First-principles data

Q: What does r²SCAN+rVV10 give for NaSnI₃ (space group Cm, no. 8)?
A: The E_form is -0.88 eV per atom.

Task: estimate the DFT (PBEsol) result for MgPt (space group P4/mmm, no. 123).
Answer: resistivity of a square wire of width 8 nm at 300 K 11.2 micro-ohm cm

Task: estimate the DFT (r2SCAN) result for LiCaAs (space group Pnma, no. 62).
Answer: high-frequency dielectric constant ε_∞ 7.88

Task: estimate the linear response in PBEsol result for CaBeSi (space group P6₃/mmc, no. 194).
Answer: λ 0.22

Task: estimate the DFT (r2SCAN) result for Rh₂BH (space group P6₃/mmc, no. 194).
Answer: decomposition energy (negative if stable) 39 meV per atom and density of states at the Fermi energy 0.60 per eV per atom

Task: estimate the DFT (r2SCAN) result for ScTiNbO6 (space group P42).
Answer: high-frequency dielectric constant ε_∞ 5.53, lowest optical phonon frequency at Γ 78 cm⁻¹, ω_max(Γ) with LO–TO splitting 832 cm⁻¹ and mean polar phonon frequency 215 cm⁻¹

Task: estimate the DFT (r2SCAN) result for Mg₃Pd₂AuH₃ (space group P4̄m2, no. 115).
Answer: E_form -0.41 eV per atom

Task: estimate the DFT (r2SCAN) result for Th₄Si₃Te₂ (space group P3̄m1, no. 164).
Answer: density 8.54 g/cc, decomposition energy (negative if stable) 6 meV per atom, atomisation energy per atom 5.75 eV per atom and density of states at the Fermi energy 0.43 per eV per atom

Q: What does DFT (r2SCAN) give for RbLi₂Sb (space group Pmmn, no. 59)?
A: The net magnetization is 0.00 μB/atom.

Task: estimate the hybrid DFT (HSE06) result for La₄O₄TeS (space group P4/mmm, no. 123).
Answer: calculated band-gap energy 2.81 eV

Q: What does DFT (r2SCAN) give for Rb2Se (space group Pnma)?
A: The E_form is -1.25 eV per atom.

Task: estimate the r²SCAN+rVV10 result for BiPO₄ (space group C2/c, no. 15).
Answer: density 7.22 g/cc, decomposition energy (negative if stable) 37 meV per atom and atomisation energy per atom 5.03 eV per atom
When BiPO4 (P21/m) is measured, the density is 6.323 g/cm³.

Task: estimate the r²SCAN+rVV10 result for YSBr (space group Pmmn, no. 59).
Answer: mean atomic volume 29.1 Å^3/atom

Q: What does DFT (r2SCAN) give for Mn₂ThSe₄ (space group I422, no. 97)?
A: The hole effective mass in the heaviest direction is 1.36 m_e, the splitting between the top two valence bands at the VBM is 0.38 eV, the minimum energy separation to the next conduction band for states near the CBM is 0.58 eV and the minimum splitting between the top two valence bands near the VBM is 0.32 eV.

Task: estimate the hybrid DFT (HSE06) result for RbTlCl₂ (space group P4/mmm, no. 123).
Answer: calculated band-gap energy 3.66 eV

Q: What does DFT (r2SCAN) give for RaIn₂Ga₂ (space group I4/mmm, no. 139)?
A: The calculated band-gap energy is 0.00 eV.

Task: estimate the PBEsol with the coupling to phonons result for hexagonal ReB₂.
Answer: electronic specific heat coefficient γ 1.82 mJ/(mol K²)

Task: estimate the DFT (r2SCAN) result for Yb₂PbH₂ (space group I4/mmm, no. 139) (remark: the magnetic order is undecided).
Answer: maximum magnetic moment on an individual atom 0.22 μB, net magnetization 0.06 T, abs((N_↑ − N_↓)/(N_↑ + N_↓)) at E_F 89 % and magnetic energy difference ΔE = E_other − E_FM (lowest-energy other order) 1 meV per magnetic atom

Q: What does DFT (PBEsol) give for TiNbMo4 (space group P4/mmm)?
A: The density is 9.28 g/cc and the density of states at the Fermi energy is 0.57 per eV per atom.

Q: What does DFT (r2SCAN) give for BaSnF₅ (space group I4/mmm, no. 139)?
A: The net magnetization is 0.00 μB/atom.

Q: What does DFT (r2SCAN) give for antiperovskite Nd₃InC?
A: The solar absorption efficiency of a flat surface is 52 %, the localized surface plasmon resonance quality factor −ε_1/ε_2 at 633 nm is 0.00, the R(633 nm) is 49 %, the T_vis (daylight, 10 nm thick film) is 23 %, the absolute reflectance anisotropy between polarizations at 633 nm is 0 points and the ratio of the second-largest to the largest principal plasma energy is 1.

Q: What does DFT (PBEsol) give for LiAl(TeO₃)₂ (space group P3m1, no. 156)?
A: The net magnetization is 0.00 μB/atom.

Q: What does DFT (PBEsol) give for Na₃Cu₃P₂ (space group R3̄m, no. 166)?
A: The static dielectric constant κ is 21.8.

Q: What does DFT (r2SCAN) give for CsLaHg₂Cd₂ (space group P6̄m2, no. 187)?
A: The density is 7.32 g/cc, the decomposition energy (negative if stable) is 33 meV per atom, the atomisation energy per atom is 1.63 eV per atom and the density of states at the Fermi energy is 0.75 per eV per atom.